interstitial Hf near the interface of monoclinic HfO2(001) on amorphous SiO2 (1.1 Å into the amorphous SiO2 from interface 2, bonded to 5 O at charge +4, bonded to 6 O at charge -2) was studied in DFT-HSE06 (remark: one site in one model; shallow levels aren't counted; includes a wider rearrangement of the stack; the defect moves or rebonds away from this site), where its most stable charge state for E$_F$ at the valence band maximum of monoclinic HfO$_2$ equals 4 e and its most stable charge state with the Fermi level at the conduction-band minimum of monoclinic HfO$_2$ equals -2 e.